With r2SCAN meta-GGA, we obtain for ScCo3Ge2 (space group P6/mmm) a reflectance (450 nm) of 45 %, a reflectance (550 nm) of 54 %, a reflectance (633 nm) of 57 % and a reflectance (650 nm) of 57 %.